Task: estimate the DFT-r2SCAN result for ScRuPtSn (space group I-4m2).
Answer: mean density of states in a window of roughly ±0.2 eV centred on EF 0.251 states/eV per atom and Fermi velocity averaged over the Fermi surface 7.777 10⁵ m/s

Task: estimate the DFT-PBEsol result for the (010) surface of HfZr3N2 (space group Amm2) (11.4 Å film).
Answer: mean density of states in a window of roughly ±0.2 eV centred on EF 0.709 states/eV per atom

Q: What does HISS give for a (0001) slab of MgGa2 (space group No. 194) (13.6 Å film) (remark: doubtful)?
A: The mean density of states in a window of roughly ±0.2 eV centred on EF is 0.292 states/eV per atom.

Task: estimate the DFT-PBEsol result for a (100) film of Hf2TaSi2 (about 14 Å thick (on the ordered crystal's own axes), with Ti for the outermost Hf).
Answer: mean density of states in a window of roughly ±0.2 eV centred on EF 0.742 states/eV per atom, spin polarisation near the Fermi level 2.32 % and largest local spin magnetic moment μ_spin 0.100 μ_B